Simulation summary

- amorphous 1:2:1 indium-gallium-zinc oxide, Ga atom (bonded to 4 O; 3.13 Å from the defect) at an O vacancy (charge 0; the missing O was bonded to 1 In and 2 Ga; nearest metals Ga at 1.5 Å, Ga at 1.6 Å, In at 2.3 Å, Zn at 2.9 Å and Zn at 2.9 Å): DFT-r2SCAN (remark: such values missed their lab check; a learned potential made the glass) NQCC C_Q for Ga-71 -8.0 MHz, asymmetry ηQ of the quadrupole coupling tensor 0.72
- am-InGaZnO₄, Ga atom (bonded to 4 O; 3.96 Å from the defect) at an O vacancy with one H 3.4 Å away (charge -1; as H on metal; the missing O was bonded to 3 In and 1 Ga; the metals nearest to the vacant site are Ga at 1.5 Å, Zn at 1.9 Å, Ga at 2.2 Å, Zn at 3.2 Å and Ga at 3.3 Å): HSE06 on r2SCAN geometries (remark: such values missed their lab check; a learned potential made the glass; metals trap two of the electrons, and in HSE06 such forms are almost never as stable as charge +1) NQCC C_Q for Ga-71 -14.9 MHz
- a-Ga-Zn-O (cation ratio Ga:Zn = 5:1), Ga atom (bonded to 4 O; 3.85 Å from the defect) at an O vacancy (charge +2; the missing O was bonded to 2 Ga and 1 Zn; nearest metals Ga at 2.1 Å, Ga at 2.5 Å, Zn at 2.6 Å, Ga at 2.9 Å and Ga at 3.3 Å): HSE06 on r2SCAN geometries (remark: such values missed their lab check; a learned potential made the glass; includes a lasting rearrangement of the glass) NQCC C_Q for Ga-71 27.2 MHz
- am-Ga₂O₃, Ga atom (bonded to 4 O; 2.63 Å from the defect) at interstitial H (charge +1; as a hydroxyl; nearest metals Ga at 2.4 Å, Ga at 2.5 Å, Ga at 2.5 Å, Ga at 2.6 Å and Ga at 3.0 Å): DFT-r2SCAN (remark: such values missed their lab check; a learned potential made the glass) NQCC C_Q for Ga-71 -12.2 MHz, asymmetry ηQ of the quadrupole coupling tensor 0.57
- a-In-Ga-O (cation ratio In:Ga = 1:5), Ga atom (bonded to 4 O; 3.68 Å from the defect) at an O vacancy holding two H (charge 0; as two H on metals; the missing O was bonded to 3 Ga; nearest metals Ga at 1.9 Å, Ga at 1.9 Å, Ga at 2.1 Å, Ga at 3.1 Å and Ga at 3.6 Å): HSE06 on r2SCAN geometries (remark: such values missed their lab check; a learned potential made the glass) NQCC C_Q for Ga-71 29.1 MHz
- a-In-Ga-O (cation ratio In:Ga = 2:1), Ga atom (bonded to 4 O; 3.32 Å from the defect) at an O vacancy holding one H (charge +1; as H on metal; the missing O was bonded to 2 In and 2 Ga; nearest metals In at 1.9 Å, Ga at 2.0 Å, In at 2.1 Å, Ga at 2.9 Å and Ga at 3.6 Å): LAK on r2SCAN geometries (remark: such values missed their lab check; a learned potential made the glass; includes a lasting rearrangement of the glass) NQCC C_Q for Ga-71 19.6 MHz
- amorphous In-Ga oxide (In:Ga = 1:2), Ga atom (bonded to 4 O at 1.81 to 1.92 Å) (the lower in coupling of 2 such), defect-free, quenched sample 6: DFT-r2SCAN (remark: such values missed their lab check; a learned potential made the glass) NQCC C_Q for Ga-71 19.5 MHz, asymmetry ηQ of the quadrupole coupling tensor 0.35
- a-Ga-Zn-O (cation ratio Ga:Zn = 2:1), Ga atom (bonded to 4 O at 1.80 to 1.90 Å) (the lower in coupling of 2 such), quenched, defect-free, sample ID 5: DFT-r2SCAN (remark: such values missed their lab check; a learned potential made the glass) NQCC C_Q for Ga-71 20.3 MHz, asymmetry ηQ of the quadrupole coupling tensor 0.32
- amorphous 3:2:1 indium-gallium-zinc oxide, Ga atom (bonded to 4 O; to 5 O without the defect; 2.46 Å from the defect) at interstitial H (charge -1; as a hydroxyl; nearest metals Ga at 2.4 Å, Ga at 2.5 Å, In at 2.6 Å, In at 2.9 Å and Ga at 3.3 Å): HSE06 on r2SCAN geometries (remark: such values missed their lab check; a learned potential made the glass; metals trap two of the electrons, and in HSE06 such forms are almost never as stable as charge +1) NQCC C_Q for Ga-71 25.3 MHz
- amorphous 2:3:1 indium-gallium-zinc oxide, Ga atom (bonded to 4 O at 1.81 to 1.87 Å) (the 3rd highest in coupling of 3 such), quenched, defect-free, sample ID 7: DFT-r2SCAN (remark: such values missed their lab check; a learned potential made the glass; the sign means little, as η is near 1) NQCC C_Q for Ga-71 -10.9 MHz, asymmetry ηQ of the quadrupole coupling tensor 0.96
- amorphous 1:4:1 indium-gallium-zinc oxide, Ga atom (bonded to 4 O at 1.81 to 1.87 Å) (the 3rd highest in coupling of 3 such), quenched, defect-free, sample ID 6: DFT-r2SCAN (remark: such values missed their lab check; a learned potential made the glass) NQCC C_Q for Ga-71 -12.3 MHz, asymmetry ηQ of the quadrupole coupling tensor 0.88
- amorphous 1:3:6 indium-gallium-zinc oxide, Ga atom (bonded to 4 O; 3.63 Å from the defect) at an O vacancy (charge +2; the missing O was bonded to 2 Ga and 2 Zn; nearest metals Zn at 2.1 Å, Ga at 2.5 Å, Zn at 2.5 Å, Ga at 3.3 Å and Ga at 3.3 Å): LAK on r2SCAN geometries (remark: such values missed their lab check; a learned potential made the glass; includes a lasting rearrangement of the glass) NQCC C_Q for Ga-71 -17.8 MHz
- amorphous 1:3:2 indium-gallium-zinc oxide, Ga atom (bonded to 4 O at 1.83 to 1.85 Å) (the higher in coupling of 2 such), quenched, defect-free, sample ID 8: HSE06 on r2SCAN geometries (remark: such values missed their lab check; a learned potential made the glass) NQCC C_Q for Ga-71 22.1 MHz
- amorphous In-Ga-Zn oxide (In:Ga:Zn = 3:1:2), Ga atom (bonded to 4 O; 3.75 Å from the defect) at two interstitial H from a split H2 (charge 0; as one H on metal and a hydroxyl; the metals nearest to either H are Zn at 1.6 Å, Zn at 1.9 Å, Ga at 2.3 Å, Zn at 2.5 Å and In at 2.7 Å): HSE06 on r2SCAN geometries (remark: such values missed their lab check; a learned potential made the glass; includes a lasting rearrangement of the glass) NQCC C_Q for Ga-71 11.9 MHz
- a-In-Ga-O (cation ratio In:Ga = 1:1), Ga atom (with a share of the trapped electrons; neighbours O at 1.91, 1.95 and 2.02 Å; nearest metal In at 2.67 Å; 4.46 Å from the defect) at interstitial H (charge -1; as a hydroxyl; nearest metals Ga at 2.3 Å, Ga at 2.5 Å, In at 2.5 Å, In at 3.2 Å and In at 3.2 Å): DFT-r2SCAN (remark: such values missed their lab check; a learned potential made the glass; metals trap two of the electrons, and in HSE06 such forms are almost never as stable as charge +1; includes a lasting rearrangement of the glass) NQCC C_Q for Ga-71 -21.4 MHz, asymmetry ηQ of the quadrupole coupling tensor 0.89
- amorphous In-Ga-Zn oxide (In:Ga:Zn = 4:1:1), Ga atom (bonded to 5 O at 1.88 to 2.22 Å), defect-free, quenched sample 5: DFT-r2SCAN (remark: such values missed their lab check; a learned potential made the glass) NQCC C_Q for Ga-71 -11.0 MHz, asymmetry ηQ of the quadrupole coupling tensor 0.68
- a-Ga-Zn-O (cation ratio Ga:Zn = 1:1), Ga atom (bonded to 5 O at 1.89 to 2.10 Å), quenched, defect-free, sample ID 4: DFT-r2SCAN (remark: such values missed their lab check; a learned potential made the glass) NQCC C_Q for Ga-71 -20.2 MHz, asymmetry ηQ of the quadrupole coupling tensor 0.83
- amorphous 3:1:1 indium-gallium-zinc oxide, Ga atom (bonded to 4 O; 2.88 Å from the defect) at an O vacancy (charge 0; the missing O was bonded to 3 In and 1 Zn; nearest metals In at 1.8 Å, In at 2.1 Å, Zn at 2.4 Å, In at 2.4 Å and Ga at 2.9 Å): LAK on r2SCAN geometries (remark: such values missed their lab check; a learned potential made the glass) NQCC C_Q for Ga-71 -13.3 MHz